Simulation summary

Task: estimate the PBE0-D3(BJ)//ωB97X-D3(BJ) result for gaseous TiCp2Cl (name: chlorobis(cyclopentadienyl)titanium) (remark: not checked against measurements).
Answer: vertical ionization energy 6.79 eV, adiabatic ionization potential 6.76 eV, VEA 0.49 eV, adiabatic electron affinity E<sub>ea</sub> 0.77 eV and vertical detachment energy of the anion 0.94 eV

Task: estimate the r2SCAN-D4//ωB97X-D3(BJ) result for gaseous MoOBr2 (name: dibromooxomolybdenum) (remark: not checked against measurements).
Answer: vertical ionization energy 8.91 eV, adiabatic ionization potential 8.72 eV, VEA 1.86 eV, adiabatic electron affinity E<sub>ea</sub> 1.97 eV and vertical detachment energy of the anion 2.01 eV

Task: estimate the ωB97M-V//ωB97X-D3(BJ) result for gaseous SeS (name: selenium monosulfide) (remark: not checked against measurements).
Answer: vertical ionization energy 9.19 eV, adiabatic ionization potential 9.10 eV, VEA 1.67 eV and vertical detachment energy of the anion 1.97 eV

Task: estimate the B2GP-PLYP-D3(BJ)//ωB97X-D3(BJ) result for gaseous ReBr4 (name: rhenium tetrabromide) (remark: not checked against measurements).
Answer: vertical ionization energy 7.99 eV, adiabatic ionization potential 7.58 eV, VEA 2.66 eV, adiabatic electron affinity E<sub>ea</sub> 3.31 eV and vertical detachment energy of the anion 4.13 eV

Q: What does B2GP-PLYP-D3(BJ)//ωB97X-D3(BJ) give for gaseous GaCl3(CO) (name: carbonyltrichlorogallium) (remark: not checked against measurements)?
A: The vertical ionization energy is 11.36 eV, the adiabatic ionization potential is 10.77 eV, the VEA is 0.05 eV, the adiabatic electron affinity E<sub>ea</sub> is 1.83 eV and the vertical detachment energy of the anion is 2.98 eV.

Q: What does B2GP-PLYP-D3(BJ)//ωB97X-D3(BJ) give for gaseous BCl(NH2)2 (name: diaminochloroborane)?
A: The vertical ionization energy is 9.79 eV.

Q: What does ωB97M-V//ωB97X-D3(BJ) give for gaseous AsH(SiH3) (name: hydrido(silyl)arsenic) (remark: not checked against measurements)?
A: The vertical ionization energy is 8.96 eV, the adiabatic ionisation potential (AIP) for forming the rearranged cation is 8.04 eV, the VEA is 1.57 eV, the adiabatic electron affinity E<sub>ea</sub> is 1.72 eV and the vertical detachment energy of the anion is 1.83 eV.

Task: estimate the CCSD(T)//ωB97X-D3(BJ) result for gaseous HfOI (name: iodooxohafnium) (remark: not checked against measurements).
Answer: vertical ionization energy 7.43 eV, adiabatic ionization potential 7.42 eV and adiabatic electron affinity E<sub>ea</sub> 2.20 eV

Q: What does ωB97M-V//ωB97X-D3(BJ) give for gaseous SO (name: sulfur monoxide) (remark: not checked against measurements)?
A: The vertical ionization energy is 10.43 eV, the adiabatic ionization potential is 10.29 eV, the VEA is 0.96 eV and the vertical detachment energy of the anion is 1.29 eV.

Q: What does ωB97M-V//ωB97X-D3(BJ) give for gaseous TaCl4 (name: tantalum tetrachloride) (remark: not checked against measurements)?
A: The vertical ionization energy is 7.76 eV, the adiabatic ionization potential is 7.26 eV and the VEA is 1.60 eV.

Task: estimate the B2GP-PLYP-D3(BJ)//ωB97X-D3(BJ) result for gaseous IrI4 (name: iridium tetraiodide) (remark: not checked against measurements).
Answer: vertical ionization energy 7.85 eV and adiabatic ionization potential 7.78 eV

Q: What does r2SCAN-D4//ωB97X-D3(BJ) give for gaseous InHI2 (name: hydridodiiodoindium) (remark: not checked against measurements)?
A: The vertical ionization energy is 9.08 eV, the adiabatic ionization potential is 8.95 eV and the adiabatic electron affinity E<sub>ea</sub> is 1.95 eV.

Q: What does B2GP-PLYP-D3(BJ)//ωB97X-D3(BJ) give for gaseous HfCl4(AsH3) (name: (arsine)tetrachlorohafnium) (remark: not checked against measurements)?
A: The vertical ionization energy is 10.36 eV, the adiabatic ionization potential is 9.56 eV, the VEA is 0.49 eV, the adiabatic electron affinity E<sub>ea</sub> is 0.99 eV and the vertical detachment energy of the anion is 1.74 eV.

Task: estimate the ωB97M-V//ωB97X-D3(BJ) result for gaseous GaH3(NCMe) (name: (acetonitrile)trihydridogallium) (remark: not checked against measurements).
Answer: vertical ionization energy 9.75 eV, adiabatic ionization potential 8.68 eV, adiabatic electron affinity E<sub>ea</sub> 0.18 eV and vertical detachment energy of the anion 1.78 eV

Q: What does B2GP-PLYP-D3(BJ)//ωB97X-D3(BJ) give for gaseous RhH(CO) (name: carbonylhydridorhodium) (remark: not checked against measurements)?
A: The vertical ionization energy is 8.39 eV, the adiabatic ionization potential is 8.34 eV, the adiabatic electron affinity E<sub>ea</sub> is 1.34 eV and the vertical detachment energy of the anion is 2.47 eV.

Task: estimate the r2SCAN-D4//ωB97X-D3(BJ) result for gaseous Mo(acac) (name: (acetylacetonato)molybdenum) (remark: not checked against measurements; a ground state's spin is unsure).
Answer: vertical ionization energy 5.81 eV, adiabatic ionization potential 5.36 eV, VEA 0.58 eV, adiabatic electron affinity E<sub>ea</sub> 0.95 eV and vertical detachment energy of the anion 0.97 eV